Computed values

With AM05, we obtain for Na incorporated on the Al sublattice (6-fold site) in Al₃Pt₂ [P3̄m1, No. 164] (1 of 18 replaced) a N(E) within ~0.4 eV of EF of 0.217 states/eV per atom.
With MACE-MPA-0+D3(BJ) (machine-learned potential), we obtain for HfK₂O₆Zr [Cm, No. 8] a V/N of 14.6 Å³ per atom.
With r2SCAN+SOC, we obtain for Zr incorporated on the Nb sublattice (site 2 of 2) in Mo₂Nb₂P₇Ta₃ [P3m1, No. 156] (1 of 6 replaced) (remark: doubtful: it includes the strain energy of another functional's geometry) a substitutional energy of -0.29 eV.
With HSE06, we obtain for the (101) surface of Hf₂Si₂W [P4/mbm, No. 127] (film 13.0 angstroms in thickness) a work function Φ of 3.81 eV.
With r2SCAN, we obtain for Ru substituting for Be in zinc-blende BeS [F-43m] (1 in 27) a net spin magnetic moment per cell of 2 Bohr magnetons and a highest spin moment of any atom of 1.183 Bohr magnetons.
Calculations on Ti incorporated on the Hf sublattice in B₆CrHf₂ [P3̄1m, No. 162] (1 of 6 replaced) with r2SCAN yield a unit-cell edge length a of 5.322 Å, a unit-cell parameter c of 3.363 Å, an average distance from the impurity site to the 12 nearest atoms of 2.428 Å and a relative variation of the volume per atom of -1.746 %.
Calculations on a neutral W vacancy defect in InO₈ScW₂ [P3̄m1, No. 164] (36-atom host supercell, chemical potentials taken from the elemental phases) with PBEsol yield a formation energy E_f of 3.33 eV.
Calculations on Ti6IrCo [I4/mmm] with PBEsol+DMFT yield a maximum long-time d-shell magnetic moment in the paramagnetic phase of 0.579 Bohr magnetons, a maximum short-time (τ = 0) d-shell moment of 1.672 Bohr magnetons and a m*/m_band of 1.416.
With HISS, we obtain for a neutral Pt vacancy defect in PtSiY₂ [Amm2, No. 38] (24 atoms per supercell) a N(E) within ~0.4 eV of EF of 0.393 states/eV per atom.
Calculations on a neutral Zr vacancy defect (site 2 of 2) in a sheet of HfS₃Se₃Zr₂ (27-atom host supercell, chemical potentials taken from the elemental phases) with PBEsol yield a formation energy E_f of 6.03 eV.
With TM, we obtain for neutral Y on the Mg site in La₂MgOY [P4/mmm, No. 123] (40 atoms per supercell) a N(E) within ~0.4 eV of EF of 0.862 states/eV per atom.
With MACE-MPA-0 (machine-learned potential), we obtain for double perovskite InO₆ReSr₂ a V/N of 13.7 Å³ per atom.